Computed values

formula & system & theory & lowest ω_opt(Γ) (< 0 if imaginary) [cm-1] \\
\hline
CaF2-type Al2Pt & -2% biaxial strain in the (001) plane & DFT (PBE) & 234.4 \\